DFT results

| Compound | Symmetry | Method | Permittivity at 633 nm (ε1) | Permittivity at 633 nm (ε2) |
|---|---|---|---|---|
| orthorhombic SrCa2Al2Ge2 | Immm, #71 | DFT-r2SCAN | 10 | 15 |
| cubic NbRu2Zn | Fm-3m, #225 | DFT-r2SCAN | 20 | 26 |
| tetragonal Zr5NbRu4 | P4/mmm, #123 | DFT-r2SCAN | 1.5 | 25 |
| monoclinic Y2RhGa | P2_1/m, #11 | DFT-r2SCAN | -4.4 | 15 |
| Ta4NbMn5 | P4/mmm | DFT-r2SCAN | 22 | 37 |
| orthorhombic Ta3Ru5 | Pbam, #55 | DFT-r2SCAN | 19 | 26 |
| tetragonal YAu4In | P4/mmm, #123 | DFT-r2SCAN | -14 | 12 |
| orthorhombic Y4AgS2 | Cmcm, #63 | DFT-r2SCAN | 0.20 | 7.9 |
| tetragonal Sc2AgAu2 | P4/mbm, #127 | DFT-r2SCAN | -4.6 | 12 |
| tetragonal Zr2Ir | I4/mcm, #140 | DFT-r2SCAN | 2.7 | 23 |
| tetragonal Pd5BiSe | P4/mmm, #123 | DFT-r2SCAN | -2.7 | 22 |
| Mg14CuSb | P-6m2 | DFT-r2SCAN | -31 | 19 |
| orthorhombic VCoRuIr | Pmmm, #47 | DFT-r2SCAN | -7.0 | 49 |
| tetragonal Y5RhS4 | I4/mmm, #139 | DFT-r2SCAN | -2.1 | 5.9 |
| Ti4Ru3Ga | P4/mmm | DFT-r2SCAN | 13 | 31 |
| C14 Laves phase Na2Ba | P63/mmc | DFT-r2SCAN | -8.8 | 4.4 |